DFT results

## Al2Au2MgBa (space group P-3m1, trigonal), (11-20) surface plane, slab thickness = 6.7 Å
HSE06 results
E_vac − E_F: 3.65 eV

## VMnAl2, (110) film, about 12 Å thick, with Ga for the outermost Al
r2SCAN results
remark: doubtful
E_vac − E_F: 4.34 eV

## YAuSi, (001) film, about 12 Å thick (on the ordered crystal's own axes), with La for the outermost Y
WC results
E_vac − E_F: 2.07 eV

## Zr3HfS6 (space group C2/m, monoclinic), (010) surface plane, slab thickness = 21.3 Å
r²SCAN+SOC results
E_vac − E_F: 3.99 eV